Computed values

zinc-blende GaAs (F-43m), hydrogen in an interstitial position neighboring a substitutional tin impurity at the gallium site (H_i–Sn_Ga), charge +1, spin 1/2, about C3v symmetry, nucleus: As with 3 Ga at 2.47 Å and 1 Sn at 2.60 Å, 2.6 Å from the atom with the most spin, mean of 3 alike
functional: r²SCAN on HSE06 geometries
remark: this charge is never the stable one
quadrupole coupling constant e²qQ/h of ⁷⁵As: 59.9 MHz
atomic spin population (Voronoi partitioning): 0.071 electrons